Computed values

Formula  Space group  Theory  Result
ordered Sn0.25Ge0.75O2  Immm  r²SCAN  average second-order on-site IFC of Sn atoms 516 N/m; average second-order on-site IFC of Ge atoms 397 N/m; average second-order on-site IFC of O atoms 284 N/m
AgIn(SO4)2  C2/m  r²SCAN  average second-order on-site IFC of Ag atoms 43 N/m; average second-order on-site IFC of In atoms 268 N/m; average second-order on-site IFC of S atoms 1212 N/m; average second-order on-site IFC of O atoms 362 N/m
Ba2Ni3O8  C2/m  r²SCAN+U  average second-order on-site IFC of Ba atoms 123 N/m; average second-order on-site IFC of Ni atoms 503 N/m; average second-order on-site IFC of O atoms 211 N/m
ScFeC2  P4/nmm  r²SCAN  average second-order on-site IFC of Sc atoms 178 N/m; average second-order on-site IFC of Fe atoms 237 N/m; average second-order on-site IFC of C atoms 295 N/m
K2ZnSiSe4  Fddd  r²SCAN+rVV10  average second-order on-site IFC of K atoms 21 N/m; average second-order on-site IFC of Zn atoms 96 N/m; average second-order on-site IFC of Si atoms 257 N/m; average second-order on-site IFC of Se atoms 115 N/m
CaCrF4  I4/mcm  r²SCAN+U  average second-order on-site IFC of Ca atoms 139 N/m; average second-order on-site IFC of Cr atoms 248 N/m; average second-order on-site IFC of F atoms 107 N/m
MgInAlO4  P4122  r²SCAN  average second-order on-site IFC of Mg atoms 190 N/m; average second-order on-site IFC of In atoms 315 N/m; average second-order on-site IFC of Al atoms 299 N/m; average second-order on-site IFC of O atoms 242 N/m
Na3RuH7  P42/mnm  r²SCAN  average second-order on-site IFC of Na atoms 39 N/m; average second-order on-site IFC of Ru atoms 647 N/m; average second-order on-site IFC of H atoms 87 N/m
BaCo2Si2O7  C2/c  r²SCAN+U  average second-order on-site IFC of Ba atoms 85 N/m; average second-order on-site IFC of Co atoms 194 N/m; average second-order on-site IFC of Si atoms 731 N/m; average second-order on-site IFC of O atoms 293 N/m
NiPt2O6  P-31m  r²SCAN+U  average second-order on-site IFC of Ni atoms 140 N/m; average second-order on-site IFC of Pt atoms 673 N/m; average second-order on-site IFC of O atoms 241 N/m
orthorhombic CsAgCl2  -  r²SCAN+rVV10  average second-order on-site IFC of Cs atoms 28 N/m; average second-order on-site IFC of Ag atoms 44 N/m; average second-order on-site IFC of Cl atoms 47 N/m
Sm4O4Se3  Amm2  r²SCAN  average second-order on-site IFC of Sm atoms 203 N/m; average second-order on-site IFC of O atoms 166 N/m; average second-order on-site IFC of Se atoms 91 N/m
Cs2Na2IrO4  C2/m  r²SCAN  average second-order on-site IFC of Cs atoms 47 N/m; average second-order on-site IFC of Na atoms 56 N/m; average second-order on-site IFC of Ir atoms 500 N/m; average second-order on-site IFC of O atoms 164 N/m
CrN  P63/mmc  r²SCAN  average second-order on-site IFC of Cr atoms 285 N/m; average second-order on-site IFC of N atoms 262 N/m
ordered W0.5Mo0.5  Cmmm  r²SCAN  average second-order on-site IFC of W atoms 274 N/m; average second-order on-site IFC of Mo atoms 251 N/m
HoSI  Pmmn  r²SCAN+rVV10  average second-order on-site IFC of Ho atoms 139 N/m; average second-order on-site IFC of S atoms 120 N/m; average second-order on-site IFC of I atoms 57 N/m